According to r2SCAN+rVV10//rev-vdW-DF2, the reaction Ru(EtCp)2* + O* → Ru(EtCp)* + cyclo[C(CH2CH3)(O)CHCHCHCH]* on Ru(0001) precovered with 7.5 O per nm² (1.59 nm² cell) (remark: the same calculation in rev-vdW-DF2 missed its lab check on clean surfaces' barriers; the path may rise further; only an estimate, as no saddle converged) has an activation energy Ea (reference: reactants adsorbed separately) of 1.41 eV.
According to optB88-vdW//rev-vdW-DF2, the surface reaction AlH(CH3)2Cl* + Cu* → Al(CH3)2Cl* + CuH* on η2-CuAl(001) (setting b < c < a) with a mixed Al/Cu surface termination (remark: the same calculation in rev-vdW-DF2 missed its lab check; the saddle is only one stage's, and another may be higher; DFT didn't follow the whole path) has an activation energy Ea (reference: reactants adsorbed separately) of 0.70 eV.
According to r2SCAN+rVV10//rev-vdW-DF2, fluorine-assisted abstraction N2H4* + F* → NH2NH* + HF* on Ir(211) precovered with 12.8 F per nm² (1.09 nm² cell) (remark: the same calculation in rev-vdW-DF2 missed its lab check on clean surfaces' barriers; the layer rearranges into a higher form than its reference, and a lower one may exist) has an activation energy Ea (reference: reactants adsorbed separately) of 0.75 eV.
At the rev-vdW-DF2 level, the reaction Rh(acac)(cod)* + O* → Rh(acac)* + cyclo[CH(O)CH2CH2CHCHCH2CH2CH]* on Rh(211) precovered with 7.9 O per nm² (1.78 nm² cell, acac: acetylacetonate, cod: 1,5-cyclooctadiene) (remark: this method missed its lab check on clean surfaces' barriers; the surface itself rearranges; the layer rearranges into a higher form than its reference, and a lower one may exist; the barrier may be too high, as the path starts above the reactants' lowest state; the barrier may be too low, as DFT didn't follow the whole path; a lower path may have been missed; DFT didn't follow the whole path) shows an activation energy Ea (reference: reactants adsorbed separately) of 3.29 eV.
At the RPBE//rev-vdW-DF2 level, the reaction Ti(CH3)Cl3* + SiI3* → Ti(CH3)Cl2* + SiClI3* on Si-terminated C49-TiSi2(021) (axes a < c < b) (remark: an adsorbed state has a lower form, perhaps behind a barrier; the surface itself rearranges; an adsorbate has partly split; DFT didn't follow the whole path) shows an activation energy Ea (reference: reactants adsorbed separately) of 0.61 eV.
According to optB88-vdW//rev-vdW-DF2, the surface step AlCl2* + NiCl2* → AlCl3* + NiCl* on the aluminum-terminated (100) face of NiAl (remark: the same calculation in rev-vdW-DF2 missed its lab check; the saddle has no imaginary mode on a rigid slab; the saddle is only one stage's, and another may be higher; DFT didn't follow the whole path) has an activation energy Ea (reference: reactants adsorbed separately) of 0.29 eV.
At the RPBE//rev-vdW-DF2 level, the reaction of adsorbed Al(CH3)3Cl with adsorbed NiCl to form adsorbed Al(CH3)2Cl and Ni(CH3)Cl on Ni(111) (remark: a bond is so stretched that an adsorbate may be little more than its pieces; the path may rise further; the path may not begin at the reactant's pose; only an estimate, as no saddle converged) shows an activation energy Ea (reference: reactants adsorbed separately) of 0.36 eV.
According to rev-vdW-DF2, aluminum-assisted abstraction MoI4* + Al* → MoI3* + AlI* on Mo(110) precovered with 14.3 Al per nm² (1.12 nm² cell) (remark: this method missed its lab check on clean surfaces' barriers) has an activation energy Ea (reference: reactants adsorbed separately) of 0.64 eV.
According to r2SCAN+rVV10//rev-vdW-DF2, the reaction Al(N(CH3)2)3* + Ni(tmeda)Cl2* → Al(N(CH3)2)3Cl* + Ni(tmeda)Cl* on Al-terminated Ni2Al3(10-11) (tmeda: tetramethylethylenediamine) (remark: the same calculation in rev-vdW-DF2 missed its lab check; only an estimate, as no saddle converged) has an activation energy Ea (reference: reactants adsorbed separately) of 4.58 eV.
At the rev-vdW-DF2 level, the reaction ScI3* + SiH3* → ScI2* + SiH3I* on Sc/Si-terminated ScSi(010) (axes c < a < b) (remark: this method missed its lab check; the barrier may be too low, as DFT didn't follow the whole path; the path's real top is probably higher; only an estimate, as no saddle converged; the top lies below the separated reactants or products) shows an activation energy Ea (reference: reactants adsorbed separately) of 1.07 eV.
According to RPBE//rev-vdW-DF2, RuHF4* + H* -> RuF4* + H2* on Al/Ru-terminated RuAl (110) (remark: only an estimate, as no saddle converged) has an activation energy Ea (reference: reactants adsorbed separately) of 1.47 eV.
According to rev-vdW-DF2, the reaction HfNI* + H* → HfN* + HI* on Hf/N-terminated HfN(100) (remark: this method missed its lab check; freeing the products takes more than this barrier; the path's real top is probably higher; only an estimate, as no saddle converged; a reactant or product has no intact minimum) has an activation energy Ea (reference: reactants adsorbed separately) of 2.53 eV.
According to optB88-vdW//rev-vdW-DF2, the elementary step NbCl5(ads) + H(ads) → NbCl4(ads) + HCl(ads) on Si-terminated NbSi2(10-12) at a precoverage of 9.8 H nm⁻² (1.53 nm² cell) (remark: the same calculation in rev-vdW-DF2 missed its lab check on clean surfaces' barriers; the surface itself rearranges; the layer rearranges into a higher form than its reference, and a lower one may exist) has an activation energy Ea (reference: reactants adsorbed separately) of 1.69 eV and a transition-state energy relative to that on the clean surface, both referenced to the gas phase of 0.83 eV.
According to rev-vdW-DF2, the reaction Ti(N(CH3)2)2Cl2* + SiCl3* → Ti(N(CH3)2)2Cl* + SiCl4* on Si/Ti-terminated Ti5Si3(0001) (remark: this method missed its lab check; the program warned about an electronic state; the barrier may be far too high, as the path may not begin at the reactant's lowest pose; further bonds break past the saddle) has an activation energy Ea (reference: reactants adsorbed separately) of 1.74 eV.
At the optB88-vdW//rev-vdW-DF2 level, MoH2_ads + H_ads → MoH_ads + H2_ads on mixed Mo/Si-terminated tetragonal MoSi2(110) (remark: the same calculation in rev-vdW-DF2 missed its lab check; the saddle has no imaginary mode on a rigid slab) shows an activation energy Ea (reference: reactants adsorbed separately) of 0.69 eV.
At the optB88-vdW//rev-vdW-DF2 level, the reaction WBr5* + Si* → WBr4* + SiBr* on Si-terminated tetragonal WSi2(112) precovered with 14.5 Si per nm² (1.24 nm² cell) (remark: the same calculation in rev-vdW-DF2 missed its lab check on clean surfaces' barriers; it may split as it lands; the surface itself rearranges; the search may have missed a lower arrangement of the layer; only an estimate, as no saddle converged) shows an activation energy Ea (reference: reactants adsorbed separately) of 1.54 eV.